Computed values

Task: estimate the r2SCAN+rVV10 shifted to the HSE06 gap result for PS (space group P21/c).
Answer: refractive index at long wavelengths 2.43, electronic permittivity 5.88, refractive index at 589 nm 2.56, birefringence at long wavelengths 0.287, birefringence at 589 nm 0.354 and Abbe number 14

Task: estimate the r2SCAN shifted to the HSE06 gap result for Sc2S3 (space group C2/c).
Answer: refractive index at long wavelengths 2.66, electronic permittivity 7.10, refractive index at 589 nm 2.96, birefringence at long wavelengths 0.057, birefringence at 589 nm 0.089 and onset of direct absorption at 1 per μm 2.46 eV

Q: What does r2SCAN+rVV10 shifted to the HSE06 gap give for RbBeI3 (space group C2/m)?
A: The refractive index at long wavelengths is 1.91, the electronic permittivity is 3.64, the refractive index at 589 nm is 1.96, the birefringence at long wavelengths is 0.035, the birefringence at 589 nm is 0.040 and the Abbe number is 26.

Q: What does r2SCAN+U shifted to the HSE06 gap give for LiUCl5 (space group C2/c)?
A: The refractive index at long wavelengths is 1.68, the electronic permittivity is 2.83, the refractive index at 589 nm is 1.71, the birefringence at long wavelengths is 0.036, the birefringence at 589 nm is 0.038 and the Abbe number is 31.

Q: What does r2SCAN+rVV10 shifted to the HSE06 gap give for K3PaSe8 (space group I-42m, No. 121)?
A: The refractive index at long wavelengths is 2.41, the electronic permittivity is 5.80, the refractive index at 589 nm is 2.79, the birefringence at long wavelengths is 0.442, the birefringence at 589 nm is 0.504 and the onset of direct absorption at 1 per μm is 2.22 eV.

Q: What does r2SCAN+rVV10 shifted to the HSE06 gap give for LaAgMgTe3 (space group P21/m)?
A: The refractive index at long wavelengths is 3.08, the electronic permittivity is 9.52, the refractive index at 589 nm is 3.72, the birefringence at long wavelengths is 0.110, the birefringence at 589 nm is 0.163 and the onset of direct absorption at 1 per μm is 1.30 eV.

Task: estimate the r2SCAN+rVV10 shifted to the HSE06 gap result for RbSrCl3 (space group Pnma, No. 62).
Answer: refractive index at long wavelengths 1.60, electronic permittivity 2.56, refractive index at 589 nm 1.62, birefringence at long wavelengths 0.003, birefringence at 589 nm 0.003 and Abbe number 49

Task: estimate the r2SCAN+rVV10 shifted to the HSE06 gap result for K2Ag2HfS4 (space group C222).
Answer: refractive index at long wavelengths 2.17, electronic permittivity 4.72, refractive index at 589 nm 2.28, birefringence at long wavelengths 0.037, birefringence at 589 nm 0.038 and Abbe number 15

Q: What does r2SCAN+rVV10 shifted to the HSE06 gap give for K3AsBr6 (space group P21/c, No. 14)?
A: The refractive index at long wavelengths is 1.97, the electronic permittivity is 3.88, the refractive index at 589 nm is 2.07, the birefringence at long wavelengths is 0.011, the birefringence at 589 nm is 0.012 and the Abbe number is 13.

Task: estimate the r2SCAN+rVV10 shifted to the HSE06 gap result for K3Y3TiSe8 (space group R-3m).
Answer: refractive index at long wavelengths 2.43, electronic permittivity 5.90, refractive index at 589 nm 2.77, birefringence at long wavelengths 0.252, birefringence at 589 nm 0.371 and onset of direct absorption at 1 per μm 1.85 eV

Q: What does r2SCAN shifted to the HSE06 gap give for Ge3(PO4)F3 (space group R3)?
A: The refractive index at long wavelengths is 1.73, the electronic permittivity is 3.00, the refractive index at 589 nm is 1.77, the birefringence at long wavelengths is 0.005, the birefringence at 589 nm is 0.002 and the Abbe number is 31.

Q: What does r2SCAN shifted to the HSE06 gap give for K2NaPu3O12 (space group R-3m, No. 166)?
A: The refractive index at long wavelengths is 2.18, the electronic permittivity is 4.75, the refractive index at 589 nm is 2.36, the birefringence at long wavelengths is 0.194, the birefringence at 589 nm is 0.368 and the onset of direct absorption at 1 per μm is 2.90 eV.

Task: estimate the r2SCAN+rVV10 shifted to the HSE06 gap result for C16H8Br2O4 (space group C2/c, No. 15).
Answer: refractive index at long wavelengths 1.82, electronic permittivity 3.31, refractive index at 589 nm 1.87, birefringence at long wavelengths 0.384, birefringence at 589 nm 0.429 and Abbe number 24

Q: What does r2SCAN+U shifted to the HSE06 gap give for Nd2CoPtO6 (space group P21/c, No. 14)?
A: The refractive index at long wavelengths is 2.32, the electronic permittivity is 5.36, the refractive index at 589 nm is 2.41, the birefringence at long wavelengths is 0.042, the birefringence at 589 nm is 0.048 and the Abbe number is 18.

Task: estimate the r2SCAN shifted to the HSE06 gap result for ScInWO6 (space group P-31c, No. 163).
Answer: refractive index at long wavelengths 2.18, electronic permittivity 4.74, refractive index at 589 nm 2.25, birefringence at long wavelengths 0.107, birefringence at 589 nm 0.111 and Abbe number 23

Q: What does r2SCAN+U shifted to the HSE06 gap give for Mg2Ni3O8 (space group C2/m, No. 12)?
A: The refractive index at long wavelengths is 2.63, the electronic permittivity is 6.92, the refractive index at 589 nm is 2.92, the birefringence at long wavelengths is 0.189, the birefringence at 589 nm is 0.261 and the onset of direct absorption at 1 per μm is 2.78 eV.